Calculated properties

gas-phase oxidative addition Ru(acac)2(CO) + N2H4 → Ru(acac)2(NH2)2(CO), acac: acetylacetonate | PBE0-D3(BJ)//ωB97X-D3(BJ) (remark: the same calculation in ωB97M-V missed its lab check on activation energies; spin-contaminated) | enthalpy of the singlet transition state for step 1 of 2 relative to the separated reactants at 298 K 24.3 kJ mol⁻¹
Mo(CH2CHCH2)4 + AlH3 → MoH(CH2CHCH2)3 + AlH2(CH2CHCH2) (gas-phase ligand exchange) | PW6B95-D3(BJ)//ωB97X-D3(BJ) (remark: not checked against measurements; a lower saddle may exist; one step's saddle wasn't found in DFT) | enthalpy of the singlet transition state for step 1 of 2 relative to the separated reactants at 298 K 17.6 kJ mol⁻¹